Calculated properties

EAM (force field) gives AgCo3 (Pmmm) (remark: without LO-TO splitting) a highest Γ-point phonon frequency of 277 cm-1.
PET-OMat-S (machine-learned potential) predicts that SbNbO4 (Cmmm) (8 GPa) (remark: without LO-TO splitting) has a highest Γ-point phonon frequency of 623 cm-1.
r2SCAN gives SnSi3Ge4 (P-43m) (remark: without LO-TO splitting) a highest Γ-point phonon frequency of 397 cm-1.
vdW-DF2 gives a sheet of GaSe (+2.25% biaxial strain in its plane) (remark: without LO-TO splitting) a highest Γ-point phonon frequency of 269 cm-1.
CHGNet 0.3.0 (machine-learned potential) predicts that dhcp Al (remark: without LO-TO splitting) has a highest Γ-point phonon frequency of 201 cm-1.
PBEsol predicts that LuScF6 (P2/m) (remark: without LO-TO splitting) has a highest Γ-point phonon frequency of 503 cm-1.
SevenNet-l3i5 (machine-learned potential) predicts that Hf2AlCsS5O (Amm2) (remark: without LO-TO splitting) has a highest Γ-point phonon frequency of 577 cm-1.
PBE predicts that AlZrB4 (Pmmm) ((001)-plane biaxial strain: +1%) (remark: without LO-TO splitting) has a highest Γ-point phonon frequency of 932 cm-1.